Computed values

| compound | system | functional | remark | isotropic ¹⁷O hyperfine coupling [MHz] | principal ¹⁷O hyperfine value (smallest in size) [MHz] | principal ¹⁷O hyperfine value (middle in size) [MHz] | principal ¹⁷O hyperfine value (largest in size) [MHz] |
|---|---|---|---|---|---|---|---|
| non-crystalline InGaZnO4 | O atom (neighbours Ga at 1.86 Å (which has 4 O), Zn at 1.99 Å (4 O), Zn at 2.03 Å (4 O), In at 2.34 Å (6 O); 2.31 Å from the defect) at interstitial H (charge 0; as H on metal; nearest metals Zn at 1.7 Å, In at 1.9 Å, Ga at 2.8 Å, Zn at 2.8 Å and In at 2.9 Å) | LAK on r2SCAN geometries | a learned potential made the glass; the structure isn't a minimum in HSE06; this form is never the stable one in HSE06 | -39.3 | -16.0 | -16.1 | -85.8 |